DFT results

KHS [#63], P$_{S}$ defect, 1 out of 8
functional: BEEF-vdW
substitution energy: 2.64 eV

Ge$_{5}$Si [#155], P$_{Si}$ defect, 1 out of 8
functional: PET-MAD-S 1.6 (machine-learned potential)
substitution energy: 0.30 eV

In$_{2}$Ga$_{3}$As$_{4}$Sb [#22], Zn$_{In}$ defect, 1 out of 6
functional: DFT (LDA)
remark: doubtful: it includes the strain energy of another functional's geometry
substitution energy: -0.02 eV

IrZn$_{15}$ intermetallic [#187], Ag$_{Zn}$ defect (site 1 of 5), 1 out of 45
functional: r2SCAN+SOC
remark: doubtful: it includes the strain energy of another functional's geometry
substitution energy: -0.04 eV

YAgZrS$_{4}$ (yttrium silver zirconium sulfide) [#74], Cl$_{S}$ defect (next to 1 Ag, 2 Y and 1 Zr), 1 out of 16
functional: DFT-PBEsol
substitution energy: -0.45 eV

Hf$_{3}$V$_{2}$Se$_{9}$Te [#156], Bi$_{V}$ defect (next to 6 Se), 1 out of 6
functional: r2SCAN+D3(BJ)
substitution energy: 1.52 eV

In$_{3}$GaAl$_{2}$Sb$_{6}$ (indium gallium aluminum antimonide) [#3], Hg$_{In}$ defect (site 1 of 2), 1 out of 6
functional: DFT (LDA)
remark: doubtful: it includes the strain energy of another functional's geometry
substitution energy: 0.69 eV

LaTaN$_{2}$O [#42], Ge$_{N}$ defect (4-fold site), 1 out of 12
functional: r2SCAN+D3(BJ)-ATM
substitution energy: 5.84 eV

Ni$_{3}$B (nickel boride) [#1], Fe$_{Ni}$ defect (next to 3 B and 10 Ni), 1 out of 24
functional: DFT-PBEsol
substitution energy: 0.27 eV

TaMoN (tantalum molybdenum nitride) [#129], Nb$_{Ta}$ defect, 1 out of 8
functional: PET-MAD-S 1.6 (machine-learned potential)
substitution energy: -0.11 eV

Mg2CdZnSe4 [I-42m], S substituting for Se, 1 in 16
functional: BLYP
remark: doubtful: it includes the strain energy of another functional's geometry
substitution energy: -0.20 eV

kesterite Cu$_{2}$ZnSnSe$_{4}$ [#82], Al$_{Cu}$ defect (site 1 of 2), 1 out of 8
functional: AM05
remark: doubtful: it includes the strain energy of another functional's geometry
substitution energy: -0.09 eV

Ba2Pd3As3 [Immm], Sr substituting for Ba (next to 8 As and 6 Pd), 1 in 8
functional: PET-MAD-S 1.6 (machine-learned potential)
substitution energy: 0.00 eV

chalcopyrite AgAlSe$_{2}$, Pd$_{Ag}$ defect, 1 out of 10
functional: DFT-PBEsol
substitution energy: 0.77 eV

MoIr$_{2}$ intermetallic [#62], Pt$_{Ir}$ defect (site 2 of 2), 1 out of 16
functional: vdW-DF2
remark: doubtful: it includes the strain energy of another functional's geometry
substitution energy: 0.26 eV

SnGe$_{5}$SeTe$_{5}$ [#1], Au$_{Ge}$ defect (site 4 of 5), 1 out of 10
functional: DFT-PBEsol
substitution energy: 0.50 eV

MgLaSn$_{2}$ intermetallic [#121], Cd$_{Mg}$ defect, 1 out of 8
functional: PET-OMat-S (machine-learned potential)
substitution energy: 0.21 eV

Co$_{2}$B (cobalt boride) [#140], Sc$_{Co}$ defect, 1 out of 16
functional: OFR2
remark: doubtful: it includes the strain energy of another functional's geometry
substitution energy: 0.03 eV

CaPt$_{7}$Sb$_{2}$P$_{2}$ [#139], Pb$_{Sb}$ defect, 1 out of 4
functional: PET-OMat-S (machine-learned potential)
substitution energy: 0.47 eV

Ru2Si [Pnma], Li substituting for Si, 1 in 8
functional: PET-OMat-S (machine-learned potential)
substitution energy: 2.47 eV

CoSb2-type IrN$_{2}$, Sr$_{Ir}$ defect, 1 out of 12
functional: DFT-PBEsol
substitution energy: 1.38 eV

Cu$_{2}$ZnGeTe$_{4}$ [#82], Nb$_{Ge}$ defect, 1 out of 4
functional: PET-OMat-S (machine-learned potential)
substitution energy: 0.38 eV

Ca$_{2}$Rh$_{3}$P (calcium rhodium phosphide) [#166], Ni$_{Rh}$ defect, 1 out of 12
functional: SCAN+rVV10
remark: doubtful: it includes the strain energy of another functional's geometry
substitution energy: 0.57 eV

Mn$_{11}$Si$_{5}$ (manganese silicide) [#221], As$_{Si}$ defect (site 1 of 3), 1 out of 10
functional: MS-B86bl
remark: doubtful: it includes the strain energy of another functional's geometry
substitution energy: 1.28 eV